Simulation summary

calcium disulfide [P-3m1] was studied in DFT-LDA (remark: doubtful: it includes the strain energy of another functional's geometry), where its energy relative to the Pna21 structure equals 702.8 meV/atom.
Within DFT (r2SCAN), MgZnO2 [P3m1] is found to have an energy relative to the Pna21 structure of 1.73 meV/atom.
Within DFT-LDA, ilmenite cadmium titanium oxide (remark: doubtful: it includes the strain energy of another functional's geometry) is found to have an energy relative to the Pna21 structure of -22.92 meV/atom.